Computed values

We ran r²SCAN+rVV10 on a free-standing Hf0.5Zr0.5O2 slab (parent phase: antipolar orthorhombic Pbca, orientation: (100), cation layers: 6) (orientation referred to a 10.0 Å × 5.2 Å × 5.1 Å cell, cation planes alternately Hf and Zr, 2 surface O replaced 1:1 with NH per 27 Å² on each face) (remark: not checked against measurements) and found that its surface energy (mean of both faces, relative to the crystal and free NH3 and H2O at 0 K) is 3.33 J/m², its energy relative to the bulk monoclinic (P21/c) phase and free NH3 and H2O at 0 K is 939.9 meV per cation, its energy of the crystal that it was cut from relative to the bulk monoclinic (P21/c) phase is 21.6 meV per cation and its energy change from the bare film (per O replaced by NH, taking up NH3 and giving off H2O, negative if favorable) is 0.906 eV.

We ran LAK + Landauer transport on the asymmetric 38.8° grain boundary (-8 -11 10)/(16 -5 -2) (Σ95) in bcc Mo (remark: the same calculation in r2SCAN missed its lab check) and found that its specific resistance is 0.963 fΩ m², its mean electron reflection probability (incident from the (-8 -11 10) grain) is 52.5 %, its mean electron reflection probability (incident from the (16 -5 -2) grain) is 53.6 % and its Landauer conductance per area is 0.5505 ×10¹⁵ S/m².

When the reaction N-H* + AlCl3 → N-AlCl2* + HCl on amorphous Si3N4 with surface densities of 4.3 NH2 and 4.3 NH per nm² (supercell area 1.16 nm², p_gas = 10 Pa) is calculated with transition-state theory on ωB97M-V//r²SCAN+rVV10 (remark: not checked against measurements; its edge-sharing tetrahedra may be unusually reactive; one patch of a glass that a learned potential made; the adsorbed by-product has given its proton to another atom; the slab has a lower form), the Arrhenius activation energy of desorption of the gaseous product (250 °C) is 0.68 eV and the log10 of the rate constant of desorption of the gaseous product in s⁻¹ (250 °C) is 9.9.

When the band of the bend of OH bonded to two Hf (the 3rd highest in wavenumber of 5 such; one mode per cell) at the reacting site after the step O-H* + HfI4 → O-HfI3* + HI on (-111) facet of monoclinic HfO2 hydroxylated to 2.3 terminal and 2.3 bridging OH sites per nm² (supercell cross-section 1.3 nm²) is calculated with rev-vdW-DF2 (remark: not checked against measurements; the product may have lower forms), the infrared intensity (per cell, field normal to the surface) is 2.9 km/mol.

We ran HSE06-D3(BJ) on r²SCAN+rVV10 geometries on a vdW bilayer of Ga2S3 with α-In2Se3-type layers stacked AcBbA BcCaB and their four-coordinate sides in contact (site letters run upward through the stack, cations lowercase and anions uppercase) (remark: not checked against measurements) and found that its electrostatic potential step (vacuum above minus below) is -2.2 mV.

When D023 Al3Zr (r²SCAN geometry) is calculated with LAK + Boltzmann transport with a constant mean free path (remark: the same calculation in r2SCAN missed its lab check; a component's sign depends on the scattering that is assumed), the ordinary weak-field Hall coefficient at 295 K (negative if electron-like) (field along a) is -2.09 ×10⁻¹⁰ m³/C, the ordinary weak-field Hall coefficient at 295 K (negative if electron-like) (field along c) is 1.24 ×10⁻¹⁰ m³/C and the ordinary weak-field Hall coefficient at 295 K (negative if electron-like) (averaged over directions) is -0.980 ×10⁻¹⁰ m³/C.

When an O atom (bonded to 3 In; 3.36 Å from the defect) at interstitial H (charge +1; as a hydroxyl; nearest metals In at 2.5 Å, In at 2.7 Å, In at 2.7 Å, In at 2.7 Å and Zn at 2.7 Å) in non-crystalline In–Ga–Zn oxide with [In]:[Ga]:[Zn] = 2:2:1 is calculated with r2SCAN (remark: such values missed their lab check; a learned potential made the glass; includes a lasting rearrangement of the glass), the quadrupole coupling C_Q of ¹⁷O is 2.98 MHz and the field-gradient asymmetry η is 0.73.

When an O atom (bonded to 1 In and 2 Ga; to 1 In, 2 Ga and 1 Zn without the defect; 2.85 Å from the defect) at an O vacancy (charge +2; the missing O was bonded to 2 In and 2 Ga; nearest metals In at 2.3 Å, Ga at 2.5 Å, In at 2.6 Å, Ga at 3.0 Å and Ga at 3.3 Å) in amorphous InGaZnO4 of low density (5.53 g/cm³) is calculated with r2SCAN (remark: not checked against measurements; a learned potential made the glass; without the cell's charged background, about 0.2 eV higher per unit of positive charge; with the core hole its sign may differ), the initial-state O 1s binding-energy shift (relative to its element's mean in the defect-free film) is -0.19 eV and the initial-state O 1s binding-energy shift (relative to the same atom without the defect) is 0.23 eV.

We ran ωB97M-V//ωB97X-D3(BJ) on the gas-phase ion-pair formation e⁻ + tBu-dad → (CH3)3CNCHCHN⁻ + tBu⁺ + e⁻ (parent molecule: 1,4-di-tert-butyl-1,4-diazabutadiene) (remark: not checked against measurements) and found that its thermochemical threshold energy at 0 K is 8.78 eV.

We ran r²SCAN-D4//ωB97X-D3(BJ) on gaseous SiFClBr2 (name: dibromochlorofluorosilane) (remark: this method's mean absolute error is over its lab check's limit) and found that its vertical ionization energy is 10.62 eV.

We ran BEEF-vdW on rescaled rev-vdW-DF2 geometries on Ni substituting for one Ru atom at a depth of 0.7 Å in Ru(10-10) (remark: the same calculation in rev-vdW-DF2 missed its lab check on pure metals) and found that its substitution energy (Ni taken from ferromagnetic solid Ni, Ru returned to solid Ru) is 0.01 eV and its segregation energy (from the like site 4.6 Å deep, negative if this site is favored) is -0.30 eV.

We ran r2SCAN on the threading edge (a-type) dislocation in AlN (P63mc) (Burgers vector 1/3⟨11-20⟩, line along [0001], glide plane (1-100), core structure: open 10 ring, dipole array with cores 18 Å apart) (remark: not checked against measurements; microscopy shows another core structure) and found that its shortest Al-N bond (at the core) is 1.74 Å and its longest Al-N bond (at the core) is 2.08 Å.